Simulation summary

Compound  Space group  Theory  Maximum site-projected spin moment [Bohr magnetons]
MgZnV2F10 (magnesium zinc vanadium fluoride)  C2  PBE0  1.514